Simulation summary

Within r²SCAN+rVV10 with HSE06 band edges, a Bi2MgO6(110) [P4_2/mnm]/AlAs(110) [F-43m] stack is found to have a valence offset (film less substrate) of -1.16 eV and a conduction offset (film less substrate) of -2.07 eV.
Immm Ti3B4(001) on Fm-3m TiN(100) was studied in r²SCAN+rVV10, where its work of separation equals 1.93 J/m², its shortest distance across equals 2.19 Å and its contact potential equals 1.01 eV.
Within r²SCAN+rVV10, an Au(111) [Fm-3m]/RbLuO2(10-14) [R-3m] stack, fit 2 is found to have a shortest distance across of 2.31 Å and an interface dipole of 2.58 eV.
Within r²SCAN with HSE06 band edges, GdSi on top of Si(001), with segregated Al (remark: this method failed a lab check: a barrier's change on adding atoms; 4f levels left out) is found to have an electron barrier of 0.395 eV and a hole barrier of 0.724 eV.
Within r²SCAN with HSE06 band edges, Tl on top of Ge(110) is found to have an electron barrier of 0.567 eV and a hole barrier of 0.0851 eV.
Within r²SCAN+rVV10, a Mo3B2(201) [P4/mbm]/Ag2SeO4(011) [Fddd] stack (remark: this method failed a lab check: work of separation) is found to have a work of separation of 2.54 J/m².
Pm-3m NdZn(110) on Pm-3m Sr3BiN(110) was studied in r²SCAN+rVV10 (remark: this method failed a lab check: work of separation), where its work of separation equals 0.917 J/m².
P63mc GaN(0001)A on Fd-3m Si(111), fit 4 was studied in r²SCAN+rVV10 with HSE06 band edges, where its valence offset (film less substrate) equals -1.04 eV and its conduction offset (film less substrate) equals 1.05 eV. Measurements on the interface of GaN with Si find a valence band offset of 1.8 eV (in size) and a conduction band offset of 0.5 eV (in size).